{"compound": "intermediate in the aqueous cleavage of the Ge-F bond of Ge(OH)3-F by H3PO4", "system": "3 further explicit waters, etchant at 1 mol/L, associative path; at this point: adduct", "method": "B3LYP-D4/C-PCM", "Ge–F(leaving group) distance [Å]": 1.852}
{"compound": "substitutional C_O in the O-enriched (+5.6 O/nm²) W(110)/m-HfO2(010)/W(110) junction", "system": "N = 9.4×10¹³ cm⁻², 1.5 Å from the electrode's outermost plane at interface 1, site with 2 Hf and 2 W bonds", "method": "r2SCAN meta-GGA", "remark": "one site in one model; only its sign was checked against measurements", "ΔSBH for electrons (positive = increase in effective work function) [eV]": 0.11}
{"compound": "slab model of the orthorhombic Pca21 ZrO2 (001) surface (free-standing, 2 cation layers)", "system": "27 Å² surface cell with 1 F⁻ attached to the positive face and F on 1 of the negative face's O sites, polar along [001], faces identified by polarization as cut", "method": "PBEsol on r²SCAN+rVV10 geometries", "remark": "not checked against measurements; the film left that phase as it relaxed, and what it became depends on the search; rough, as the bare film leaves this phase", "per-pair energy of placing charges on the bare film's surfaces by reaction with HF and elimination of H2O (negative means energetically favourable) [eV]": -1.776}
{"compound": "Si0.5Ge0.5(100)-(2×1), with one H on each dimer atom", "system": "band of the Ge-H stretch of GeH bonded to Ge and two Si (one mode per cell) at the reacting site before the step Si-H* + MoO2Cl2 → Si-MoO2Cl* + HCl, 1.2 nm² cell", "method": "rev-vdW-DF2", "remark": "not checked against measurements; one random arrangement of the alloy", "IR intensity per cell with the field normal to the surface [km/mol]": 18}
{"compound": "O interstitial at the coincidence-site-lattice interface between NiAl(110) and Si-terminated 3C-SiC(111)", "system": "1 solute per 1.16 nm², 10:14 surface unit cell match, twist angle 10.9°, SiC strain 1.4% and -0.6%", "method": "RPBE", "remark": "the same calculation in r2SCAN missed its lab check; an idealized interface, with no sites tried inside the SiC", "Rice-Wang strengthening energy per solute atom (positive = strengthening, negative = embrittling), solute remaining on the NiAl surface [eV]": 0.47}
{"compound": "La on Zr's site in a stack of orthorhombic Hf0.5Zr0.5O2 between W(001) electrodes with 6.0 more O per nm²", "system": "2.7 Å from the outermost electrode plane at interface 1, site bonded to 7 O, 7.5×10¹³ cm⁻²", "method": "r2SCAN meta-GGA", "remark": "one site in one model; includes a wider rearrangement of the stack; not checked against measurements", "energy to form the defect with electrons exchanged at the electrode Fermi level and atoms with dhcp lanthanum and hcp zirconium [eV]": -0.85}
{"compound": "F on O's site in amorphous InGaZnO4 (cooled at 270 K/ps)", "system": "at an O site originally bonded to Ga at 1.82 Å, In at 2.14 Å, In at 2.32 Å", "method": "r2SCAN meta-GGA", "remark": "a learned potential made the glass; not checked against measurements; one site in one model", "energy of reaction of ½F2 with the oxygen vacancy of charge 0 to give a filled site of charge +1 (Fermi level at the bottom of the conduction band, negative if energetically favourable) [eV]": -4.58, "energy of reaction of ½F2 with the oxygen vacancy of charge +2 to give a filled site of charge +1 (Fermi level at the bottom of the conduction band, negative if energetically favourable) [eV]": -4.14}
{"compound": "HfO2:La (6.25 cat%) in the monoclinic P21/c phase with compensating V_O on 1.56% of sites", "system": "lattice-matched to the polar phase's (001) plane under +3% biaxial strain, own minimum-energy orientation, cation disorder from a single Hf30La2O63 SQS", "method": "r2SCAN meta-GGA", "remark": "not checked against measurements", "shortest axis of the pseudocubic unit cell [Å]": 5.119, "intermediate edge length of the pseudocubic cell [Å]": 5.208, "largest of the three pseudocubic cell lengths [Å]": 5.439}
{"compound": "Cu Σ5 (001) twist GB (fcc) with Ru", "system": "one solute per 0.64 nm² of boundary area", "method": "r2SCAN meta-GGA", "remark": "this method missed its lab check", "solute binding energy at the most stable site relative to a substitutional site in bulk Cu, negative if bound [eV]": -0.09}
{"compound": "W-for-In substitution in the near-interface region of an a-Al2O3/bixbyite In2O3(001) stack", "system": "0.9 Å deep in bixbyite-phase In2O3, relative to interface 1", "method": "HSE06 hybrid DFT", "remark": "one site in one model; shallow levels aren't counted", "energetically favoured defect charge with the Fermi level at the VB edge of bixbyite-type In2O3 [e]": 3, "stable defect charge at E_F − E_VBM = E_g in bixbyite In2O3 [e]": 2}
{"compound": "amorphous In-Ga-Zn oxide (In:Ga:Zn = 1:1:4)", "system": "In atom (with a share of the trapped electrons; neighbours O at 2.08, 2.12, 2.17 and 2.17 Å; nearest metal Ga at 2.77 Å; 2.55 Å from the defect) at an O vacancy holding one H (charge -1; as H on metal; the missing O was bonded to 1 In and 2 Zn; nearest metals Zn at 1.9 Å, Zn at 1.9 Å, In at 2.5 Å, Zn at 3.0 Å and Ga at 3.1 Å)", "method": "HSE06 ΔSCF on r²SCAN geometries", "remark": "not checked against measurements; a learned potential made the glass; metals trap two of the electrons, and in HSE06 such forms are almost never as stable as charge +1; includes a lasting rearrangement of the glass; without the cell's charged background, about 0.2 eV higher per unit of positive charge", "In 3d core-level binding energy shift relative to the In average in the defect-free film [eV]": -0.22}
{"compound": "one Fe atom on free-standing graphene with a six-atom hole (one ring) whose 6 rim atoms each carry one H", "method": "RPBE on r²SCAN+rVV10 geometries", "remark": "the same calculation in r2SCAN+rVV10 missed its lab check; a lower path may be missing", "transition-state energy for penetration relative to the free atom [eV]": 0.68, "energy relative to an adatom on the pristine sheet at the transition state for passing through [eV]": 0.65}
{"compound": "a single Bi adatom on Mo(110)", "system": "unreacted with the surface", "method": "DFT (PBEsol)", "remark": "the same calculation in r2SCAN+rVV10 missed its lab check", "binding energy relative to the free atom (positive = bound) [eV]": 4.64}
{"compound": "amorphous Si3N4, surface groups: 4.3 NH2/nm² + 4.3 NH/nm²", "system": "RuO4 adsorbed on a full inhibitor layer of acetylacetone (enol) (bound by Hacac + NH2* → C5H7O2* + NH3; 3.4 per nm²), in-plane cell area 1.16 nm², pressure of the gas 10 Pa", "method": "transition-state theory on rev-vdW-DF2//r²SCAN+rVV10", "remark": "not checked against measurements; one patch of a glass that a learned potential made; the slab has a lower form; with estimated vibrations", "log₁₀ of the equilibrium fractional surface coverage of the undissociated molecule at 250 °C, reactions excluded": -8.4}
{"compound": "reaction [Co(H2O)6]²⁺ + CN⁻ ⇌ [Co(CN)(H2O)5]⁺ + H2O in aqueous solution", "system": "ligand, in any protonation state: cyanide", "method": "ωB97M-V/SMD//B3LYP-D4 with 12 explicit outer waters", "remark": "this method missed its lab check; the method's mean absolute error on like measurements is 1.8 log units", "log K for binding at 25 °C": 8.2, "ΔG° of reaction at 25 °C [kJ mol⁻¹]": -47.0}
{"compound": "a single Cu adatom on two layers of pseudomorphic Pd on W(110)", "method": "RPBE", "remark": "the same calculation in r2SCAN+rVV10 missed its lab check on metal adatoms; the added element's arrangement is assumed", "adsorption energy referenced to the isolated gas-phase atom (negative if bound) [eV]": -2.635}
{"compound": "two-atom system of uncharged He and Mn in free space", "system": "lowest-energy electronic solution found, head-on encounter, energy as E_CM", "method": "scalar-relativistic ωB97M-V", "remark": "not checked against measurements", "classical turning point at 1000 eV [Å]": 0.2177, "classical turning point at 3000 eV [Å]": 0.1156}
{"compound": "freestanding rutile-type TiO2 (P42/mnm) nanosheet with (110) faces and a thickness of 6 cation layers", "system": "pristine surface, (2×1) cell", "method": "one-shot HSE06 on r²SCAN+rVV10 orbitals and geometries", "remark": "not checked against measurements; one-shot gaps come out too wide in this compound; the k-mesh can miss a band edge", "average electron affinity (EA) of the top and bottom surfaces [eV]": 4.35, "calculated E_g (counting any surface states) [eV]": 3.96}
{"compound": "monoclinic HfO2", "space_group": "P2_1/c, #14", "system": "La atom occupying a Hf lattice site, charge +2, spin 3/2, about C1 symmetry, nucleus: Hf with 7 O at 2.05 to 2.18 Å, 7.05 Å from the atom with the most spin", "method": "HSE06 hybrid DFT", "remark": "a lower, rearranged state exists; the isotropic part lacks core polarization", "principal component of A(¹⁷⁷Hf) with the smallest absolute value [MHz]": -8.04, "¹⁷⁷Hf HFC principal value A_ii (second largest in magnitude) [MHz]": -8.71, "¹⁷⁷Hf principal hyperfine coupling constant (largest in magnitude) [MHz]": -8.87}
{"compound": "adsorbate-free Sb-terminated Si(001) surface with 2×1 periodicity", "system": "reaction Te (adatom) + Sb (top layer) → Te (top layer) + Sb (adatom) (incorporation of an adatom), slab model with a 2.36 nm² lateral cell", "method": "HSE06-D3(BJ)//r²SCAN+rVV10", "remark": "not checked against measurements", "incorporation energy, with negative values meaning that incorporation is favored [eV]": 0.72}
{"compound": "4H-SiC", "space_group": "P63mc", "system": "Cl on C's site next to interstitial H, 4H polytype, charge -1, spin 1/2, on the hexagonal site of C, about C1 symmetry, nucleus: C with 4 Si at 1.88 to 1.91 Å, 4.4 Å from the atom with the most spin", "method": "DD-PBE0 on HSE06 geometries", "carbon-13 contact hyperfine coupling [MHz]": 22.7, "b(¹³C) (where A∥ = a + 2b) [MHz]": 1.75, "atomic spin population (Voronoi partitioning) [electrons]": 0.017}
{"compound": "wurtzite GaN", "space_group": "P6_3mc, #186", "system": "Si in an interstitial position, defects of charge +4 at 1×10²⁰ cm⁻³, 300 K, single-mode relaxation time approximation, no scattering by free electrons or holes", "method": "r²SCAN + T-matrix and Boltzmann transport", "remark": "this method missed its lab check on dopants that give free carriers; the defect's scattering is probably a little low", "phonon frequency at 50% cumulative lattice thermal conductivity [THz]": 1.5, "phonon MFP Λ at κ_cum/κ_L = 50% [nm]": 1500}
{"compound": "wurtzite AlN", "space_group": "P6_3mc, #186", "system": "C in an interstitial position", "method": "DD-RSH-CAM", "remark": "a lower state may be missing; this method missed its lab check", "most positive stable charge [e]": 4, "minimum stable charge q_min [e]": -2}
{"compound": "β-ZrF4(100)", "system": "reaction Zr(Me2amd)2* + 2 F* → Zr vacancy + ZrF2(Me2amd)2(g) (Me2amd = N,N'-dimethylacetamidinate) at a top Zr atom (originally bonded to 6 F), 1.54 nm² cell", "method": "rev-vdW-DF2//r²SCAN+rVV10", "remark": "not checked against measurements; a state may be metastable", "ΔE_des of the etch product [eV]": 3.12}
{"compound": "activated complex in the gas-phase conversion of HfCl4 and Si(NH2)4 into Hf(NHSi(NH2)3)Cl3 and HCl", "system": "singlet path; second reactant: a molecular model of an amino group; surface modeled: silicon nitride", "method": "ωB97X-D3(BJ)", "remark": "another of the model's groups binds in the highest saddle, which may lie too low", "abs(ν_imag) [cm^-1]": 58, "length of the additional Hf-N bond between the two reactants [Å]": 2.35, "Mayer bond order (MBO) of the additional Hf–N bond linking the reactants": 0.46, "total Hirshfeld charge of the reactant 1 fragment [e]": -0.19}
{"compound": "the gas-phase dissociation POF → PO + F", "method": "r²SCAN-D4//ωB97X-D3(BJ)", "remark": "not checked against measurements", "BDE at 0 K [eV]": 5.57}
{"compound": "(0001)-oriented α-Al2O3 with a hydroxylated surface (15.3 bridging OH sites/nm²)", "system": "band of the bend of OH bonded to two Al and Hf (the lower in wavenumber of 2 such; 2 modes per cell) at the reacting site after the step O-H* + HfCl4 → O-HfCl3* + HCl, computational cell 1.4 nm² in area", "method": "DFT (PBEsol)", "remark": "not checked against measurements; the product may have lower forms", "IR intensity per cell with the field normal to the surface [km/mol]": 16}
{"compound": "thermal ALD of NiAl on Al/Ni-terminated NiAl(110) from Ni(Me-amd)2, then Al(CH3CH(CH2)CH3)3", "system": "doses: 10 Pa for 2 s then 100 Pa for 10 s, with 5 s purges, Me-amd: N,N'-dimethylacetamidinate", "method": "a mean-field microkinetic model on optB88-vdW//rev-vdW-DF2 (worse than guessing on published processes)", "remark": "this model missed its lab check; growth from the precursor alone may be false; the precursor already loosens a ligand as it lands; the model has no sink for the precursor's carbon, so any that stays limits growth; unlimited, CVD-like growth from an endless supply of gas, off the film's composition, with solid C favoured; the cycles swing, perhaps falsely, and their mean is taken", "net GPC (Al, 100 °C) [atoms/nm²]": 0.00, "net GPC (Ni, 100 °C) [atoms/nm²]": 0.26}
{"compound": "a-Si2N2O with NH2, OH and NH surface densities of 1.7, 3.4 and 3.4 nm⁻²", "system": "B2H6 adsorbed, 1.18 nm² of surface per supercell", "method": "HSE06-D3(BJ)//r²SCAN+rVV10", "remark": "not checked against measurements; one patch of a glass that a learned potential made; the slab has a lower form", "E_ads of the molecule (negative = bound) [eV]": -0.41}
{"compound": "amorphous oxide of In and Ga in the atomic ratio 3:1", "system": "O atom (neighbours Ga at 1.91 Å (which has 5 O), In at 2.15 Å (5 O), In at 2.20 Å (5 O), In at 2.51 Å (6 O); 2.63 Å from the defect) at an O vacancy (charge +1; the missing O was bonded to 3 In and 1 Ga; nearest metals In at 2.1 Å, In at 2.1 Å, Ga at 2.4 Å, In at 2.6 Å and In at 3.6 Å)", "method": "HSE06 on r²SCAN geometries", "remark": "a learned potential made the glass; it may ionize in a larger cell; this form is never the stable one in HSE06", "spin-up minus spin-down s-electron count in the atomic PAW sphere [electrons]": 0.006, "p-electron spin moment of the atom within its PAW sphere [electrons]": 0.038}
{"compound": "tetragonal (P42/nmc) HfO2 with Gd on 3.12% of the cation sites, Sc on 3.12% of the cation sites and compensating vacancies on 1.56% of the O sites", "system": "stress-free, one quasi-random Hf30GdScO63 cell", "method": "HSE06 on r²SCAN+rVV10 geometries", "remark": "not checked against measurements; the tetragonal cell is distorted, and is tetragonal only on average; 4f levels left out", "highest occupied electronic level measured from that of the polar Pca2_1 structure, with energies lined up at the anions [eV]": 0.00, "conduction band minimum relative to that of the polar Pca21 phase (aligned at the anions) [eV]": 0.83}
{"compound": "zircon-type HfO4Si", "system": "complex formed by H in an interstitial position and Si on the Hf site, charge -1, C1 symmetry, local vibrational mode: the highest of 4, mainly a stretch of Si-H", "method": "PBEsol at r²SCAN's lattice", "harmonic wavenumber [cm^-1]": 2538}